Computed values

BLYP gives FeAuF6 [R-3, #148] (biaxial ε∥ = +1.6%, (10-10) plane) a largest local spin magnetic moment μ_spin of 3.757 μB.
In experiments on In0.5Al0.5N (alloy, wurtzite, P63mc), the optical gap is 2.56 eV (film, sputtered on sapphire, degenerate n-type 10^20-10^21 cm-3, Burstein-Moss shifted). rSCAN gives ordered In0.5Al0.5N [P3m1, #156] a calculated bandgap of 1.4 eV.
HISS+SOC predicts that B4PAs2Sb [R3m, #160] has a calculated smallest valence-to-conduction band gap at the same k-point of 2.839 eV.
r²SCAN gives InAlSe2 [R3m] a formation enthalpy of -0.7 eV atom⁻¹.
r2SCAN+rVV10 gives GeSi6C [P3m1, #156] (biaxial ε∥ = +1%, (0001) plane) a near-Fermi-level density of states (DOS, window half-width ≈ 0.2 eV) of 0.063 states/eV per atom.
RPA@r2SCAN gives ordered Si0.5Ge0.5 [P-3m1, #164] a formation enthalpy of 0.0 eV atom⁻¹.
MACE-MPA-0+D3(BJ) (machine-learned potential) predicts that LaPtI [P-3m1] (+1.5% biaxial strain in the (0001) plane) (remark: without LO-TO splitting) has a highest optical phonon frequency at Γ of 158 cm^-1.
In experiments on unstrained C (diamond, Fd-3m), the smallest direct gap is 7.02 eV (single crystal, 295 K, type IIb, optical). DD-r2SCANH gives diamond (C) (+4.5% shear, axes [110] and [001]) a calculated smallest valence-to-conduction band gap at the same k-point of 6.373 eV.
PBEsol gives SrCu2 [P6/mmm] a B0 of 53 GPa.
LDA predicts that Sc3InBN5 [Imm2, #44] has a CBM effective mass of 1.45 m_e.
r²SCAN gives ordered Ga0.75Al0.25Sb [P3m1, #156] (remark: without LO-TO splitting) a highest optical phonon frequency at Γ of 324 cm^-1.
PBEsol gives Pd5Pt [P4/mmm] a B0 of 219 GPa.
HSE12+SOC predicts that Ti3NbC4 [R-3m] has a calculated bandgap of 0.0 eV.
PBEsol predicts that Fe5Si [C2/m, #12] has a net spin moment of 1.6 μ_B/atom.
HSE06 gives CoCN2 [P63/mmc, #194] (-3% equibiaxial strain in (0001), other strain components zero) (remark: without LO-TO splitting) a highest optical phonon frequency at Γ of 2083 cm^-1.
r²SCAN predicts that Mo2AlSb3 [P-4m2] (on the lattice of Nb2AlSb3) has a near-Fermi-level density of states (DOS, window half-width ≈ 0.2 eV) of 0.792 states/eV per atom, an unscreened plasma energy averaged over polarisation directions of 2.740 eV, a Drude plasma frequency for light polarized in the basal plane of 2.950 eV, a c-axis unscreened plasma energy of 2.262 eV, a direction-averaged ρλ of 20.05 10⁻¹⁶ Ω m² and a product of resistivity and electron mean free path in the ab plane of 16.55 10⁻¹⁶ Ω m².